DFT results

Task: estimate the r²SCAN result for Mo2Ru2CP3 [P3m1] (biaxially strained by +1.5% in the (0001) plane).
Answer: strain normal to the (0001) plane -1.030 %

Task: estimate the GGA-PBE result for CaNi4O8 [R-3m] (-1.2% biaxial strain in the (0001) plane).
Answer: strain normal to the (0001) plane 0.815 %

Q: What does PBE+D3(BJ) give for Mo3VS4Se4 [P3m1] (biaxially strained by -0.5% in the (0001) plane)?
A: The strain normal to the (0001) plane is 0.190 %.

Task: estimate the GGA-PBE result for Mg2Pt2TlHgSi2 [P3m1] (biaxially strained by +0.8% in the (0001) plane).
Answer: strain normal to the (0001) plane -0.611 %

Task: estimate the GGA-PBEsol result for InGa2As2Sb [P3m1] (biaxially strained by +4.5% in the (0001) plane).
Answer: strain normal to the (0001) plane -2.369 %

Task: estimate the PBE+D3(BJ) result for TiSn2S6 [P-3m1] (biaxially strained by +2.4% in the (0001) plane).
Answer: strain normal to the (0001) plane -1.832 %

Task: estimate the r²SCAN+D3(BJ) result for ZrSnS3Se [P3m1] (+0.75% biaxial strain in the (0001) plane).
Answer: strain normal to the (0001) plane -0.478 %

Q: What does LDA give for Zr6TiN7 [R-3m] (biaxially strained by +1.5% in the (0001) plane)?
A: The strain normal to the (0001) plane is -1.311 %.

Task: estimate the PBE+D3(BJ) result for Mo2ReS6 [P3m1] (biaxially strained by -3% in the (0001) plane).
Answer: strain normal to the (0001) plane 2.710 %

Task: estimate the rev-vdW-DF2 result for GeBi2Sb2I2 [R-3m] (biaxially strained by -1.6% in the (0001) plane).
Answer: strain normal to the (0001) plane 1.328 %

Q: What does rVV10 give for PbGeSe3 [P3m1] (+3% biaxial strain in the (0001) plane)?
A: The strain normal to the (0001) plane is -3.236 %.

Q: What does GGA-PBE give for BeZnO2 [P3m1] (biaxially strained by +1.5% in the (0001) plane)?
A: The strain normal to the (0001) plane is -0.779 %.